MS-B86bl predicts that AlIn₂PdRh₂Zr₃ [Amm2] has a formation energy of -0.79 eV/atom.
HSE06 predicts that Y4ScS4 [I4/m] (remark: doubtful: it includes the strain energy of another functional's geometry) has a formation energy of -1.93 eV/atom.
r2SCAN+SOC predicts that Cu₂InPt₃ [Cmmm] (remark: doubtful: it includes the strain energy of another functional's geometry) has a formation energy of -0.31 eV/atom.
MACE-MPA-0+D3(BJ) (machine-learned potential) gives S₇Se₃Sn₄Ti [P3m1] a formation energy of -0.65 eV/atom.
MACE-MPA-0 (machine-learned potential) predicts that La₂PdPt₃Sn₂ [P3m1] has a formation energy of -0.96 eV/atom.
HSE06 gives Ag₂Ca₄GaZn [R3̄m] (remark: doubtful: it includes the strain energy of another functional's geometry) a formation energy of -0.28 eV/atom.
LDA predicts that Ag₂CdS₄Si [Pmn2₁] has a formation energy of -0.54 eV/atom.
MS-B86bl predicts that Cr₃Pd₂ [I4/mmm] (remark: doubtful: it includes the strain energy of another functional's geometry) has a formation energy of 0.16 eV/atom.
HSE06 predicts that BeCdSnPbAs4 [I-4] (remark: doubtful: it includes the strain energy of another functional's geometry) has a formation energy of -0.14 eV/atom.
PET-OMat-S (machine-learned potential) gives Ir₅V₄W [P4/mmm] a formation energy of -0.46 eV/atom.
r2SCAN+SOC gives Sr2Zn2InGa5 [C2] a formation energy of -0.44 eV/atom.
HSE06 predicts that In₂Ir₃ScZr [Pm] (remark: doubtful: it includes the strain energy of another functional's geometry) has a formation energy of -0.77 eV/atom.
vdW-DF2 predicts that C₂Ge₂SiSn₃ [Pm] (remark: doubtful: it includes the strain energy of another functional's geometry) has a formation energy of 0.68 eV/atom.
r2SCAN gives BaZnSe2 [Pnma] a formation energy of -1.56 eV/atom.
r2SCAN predicts that GeMgO₈Si₂Zn [Cm] has a formation energy of -2.47 eV/atom.
PBEsol predicts that FSeY [P4/nmm] has a formation energy of -2.92 eV/atom.